Computed values

Li6P2Te3Se5 (P1) was studied in DFT-PBEsol, where its transverse acoustic velocity v_T in polycrystalline form equals 1.363 km/s and its elastic Debye temperature θ_D equals 157.1 K.
Sn3Ge3Se3STe2 (#8) was studied in PET-OMat-S (machine-learned potential), where its transverse acoustic velocity v_T in polycrystalline form equals 1.701 km/s and its elastic Debye temperature θ_D equals 187.1 K.
Within PET-OMat-S (machine-learned potential), NiPd3Al4Pb4 (#215) is found to have a transverse acoustic velocity v_T in polycrystalline form of 1.366 km/s and an elastic Debye temperature θ_D of 167.2 K.
Within DFT-PBEsol, BaMnFeP2 (#119) is found to have a transverse acoustic velocity v_T in polycrystalline form of 2.842 km/s and an elastic Debye temperature θ_D of 363.4 K.
Within PET-OMat-S (machine-learned potential), Zr2VCo2Cu (#12) is found to have a transverse acoustic velocity v_T in polycrystalline form of 2.887 km/s and an elastic Debye temperature θ_D of 392.2 K.
InGaAsP (#1) was studied in DFT-HSE06, where its transverse acoustic velocity v_T in polycrystalline form equals 2.539 km/s and its elastic Debye temperature θ_D equals 286.9 K.
Within DFT-PBEsol, Fe4CoPt2Ni (P4mm) is found to have a transverse acoustic velocity v_T in polycrystalline form of 2.806 km/s and an elastic Debye temperature θ_D of 405.8 K.
Within EAM (force field), NiPt3Ag5 (#44) is found to have a transverse acoustic velocity v_T in polycrystalline form of 1.824 km/s and an elastic Debye temperature θ_D of 246.1 K.
Ti2TaSi5Ge (#1) was studied in DFT-r2SCAN, where its transverse acoustic velocity v_T in polycrystalline form equals 4.710 km/s and its elastic Debye temperature θ_D equals 634.1 K.
ordered ZrIn0.5Al0.5 (#47) was studied in SG4, where its transverse acoustic velocity v_T in polycrystalline form equals 2.828 km/s and its elastic Debye temperature θ_D equals 345.2 K.
Sc5SiSeS3 (#8) was studied in DFT-r2SCAN, where its transverse acoustic velocity v_T in polycrystalline form equals 4.002 km/s and its elastic Debye temperature θ_D equals 496.2 K.
Within MACE-MPA-0 (machine-learned potential), Sc2NbVO8 (Amm2) is found to have a transverse acoustic velocity v_T in polycrystalline form of 3.259 km/s and an elastic Debye temperature θ_D of 447.6 K.
Within MACE-MPA-0+D3(BJ) (machine-learned potential), Mg2Zn4InGa3O12 (#6) is found to have a transverse acoustic velocity v_T in polycrystalline form of 2.763 km/s and an elastic Debye temperature θ_D of 407.7 K.
Within PET-OMAD-S (machine-learned potential), SnPb2CdTe4 (P2/m) is found to have a transverse acoustic velocity v_T in polycrystalline form of 1.654 km/s and an elastic Debye temperature θ_D of 174.8 K.
Within EAM (force field), Ag5AuCu10 (Immm) is found to have a transverse acoustic velocity v_T in polycrystalline form of 1.422 km/s and an elastic Debye temperature θ_D of 198.3 K.
Within DFT-PBEsol, Bi6Sb4SeS (C2/m) is found to have a transverse acoustic velocity v_T in polycrystalline form of 1.310 km/s and an elastic Debye temperature θ_D of 142.6 K.
Within PET-MAD-S 1.6 (machine-learned potential), SrAu2SnSe2S2 (#5) (remark: doubtful: it relaxed to a cell whose proportions differ from the given one's by over 8%) is found to have a transverse acoustic velocity v_T in polycrystalline form of 1.090 km/s and an elastic Debye temperature θ_D of 120.6 K.
WMo3P6SbAs (#8) was studied in DFT-r2SCAN, where its transverse acoustic velocity v_T in polycrystalline form equals 4.016 km/s and its elastic Debye temperature θ_D equals 526.1 K.
SrSnS2 (#11) was studied in DFT-r2SCAN, where its transverse acoustic velocity v_T in polycrystalline form equals 2.225 km/s and its elastic Debye temperature θ_D equals 247.0 K.
Within DFT-PBEsol, Hg2Zn2S3Se (Cm) is found to have a transverse acoustic velocity v_T in polycrystalline form of 1.851 km/s and an elastic Debye temperature θ_D of 218.1 K.
Within EAM (force field), Fe3Co8NiPd (#8) is found to have a transverse acoustic velocity v_T in polycrystalline form of 2.373 km/s and an elastic Debye temperature θ_D of 351.7 K.
In5NAs3Sb (Cm) was studied in PET-OMAD-S (machine-learned potential), where its transverse acoustic velocity v_T in polycrystalline form equals 2.036 km/s and its elastic Debye temperature θ_D equals 228.4 K.
BaCa3Pt6Cu2 (R3m) was studied in DFT-r2SCAN, where its transverse acoustic velocity v_T in polycrystalline form equals 2.013 km/s and its elastic Debye temperature θ_D equals 252.9 K.
Within SevenNet-l3i5 (machine-learned potential), CsKIn2F6 (R3) is found to have a transverse acoustic velocity v_T in polycrystalline form of 1.561 km/s and an elastic Debye temperature θ_D of 190.0 K.
Within DFT-HSE06, SrPbAl2O6 (#225) is found to have a transverse acoustic velocity v_T in polycrystalline form of 2.919 km/s and an elastic Debye temperature θ_D of 444.9 K.
Within PET-OMat-S (machine-learned potential), Cd3ZnTe2Se2 (#5) is found to have a transverse acoustic velocity v_T in polycrystalline form of 1.746 km/s and an elastic Debye temperature θ_D of 184.9 K.
Within PET-MAD-S 1.6 (machine-learned potential), TiAl3Cu12 (Fmm2) is found to have a transverse acoustic velocity v_T in polycrystalline form of 2.861 km/s and an elastic Debye temperature θ_D of 413.6 K.
VCo3Ni2 (#12) was studied in SevenNet-0 (machine-learned potential) (remark: doubtful: it relaxed to a cell whose proportions differ from the given one's by over 8%), where its transverse acoustic velocity v_T in polycrystalline form equals 2.515 km/s and its elastic Debye temperature θ_D equals 380.4 K.
Sc2ZrCo3 (#123) was studied in DFT-PBEsol, where its transverse acoustic velocity v_T in polycrystalline form equals 2.992 km/s and its elastic Debye temperature θ_D equals 403.5 K.
Ag6BiPSe8 (F-43m) was studied in PET-OMAD-S (machine-learned potential), where its transverse acoustic velocity v_T in polycrystalline form equals 1.323 km/s and its elastic Debye temperature θ_D equals 150.9 K.
La2Lu2Co2Sn5 (#8) was studied in PET-OMat-S (machine-learned potential), where its transverse acoustic velocity v_T in polycrystalline form equals 1.985 km/s and its elastic Debye temperature θ_D equals 226.9 K.
Within PET-MAD-S 1.6 (machine-learned potential), ZrNbV4Ir2 (#6) is found to have a transverse acoustic velocity v_T in polycrystalline form of 2.848 km/s and an elastic Debye temperature θ_D of 381.8 K.